Computed values

Within DFT-r2SCAN, Rh<sub>6</sub>Ge<sub>2</sub>B (space group P-62m, No. 189) is found to have a density of 10.97 g/cm³, an energy above competing phases of 91 meV/atom, a cohesive energy of 5.48 eV/atom and a states at Fermi level of 0.86 per eV per atom. Within DFT-PBE, NaOH (space group P6<sub>3</sub>/m, No. 176) is found to have a shear modulus of 3.6 GPa and a Young's modulus of 10 GPa.